Computed values

Calculations on Pb₂TiSnO₆ in Pmm2, No. 25 ((100) biaxial strain, ε = -0.75%) with GGA-PBE yield a lattice constant a of 4.057 Å, a lattice constant b of 7.943 Å, a lattice constant c of 4.245 Å, a density of 8.217 g/cm³, a mean distance to the nearest neighbour of 2.063 Å and a shortest distance from Sn to its first shell of neighbours of 2.029 Å. Calculations on hexagonal manganese(II) telluride ((0001) biaxial strain, ε = -2%) with PBE+rVV10L yield a net moment of 0.00 μB per atom.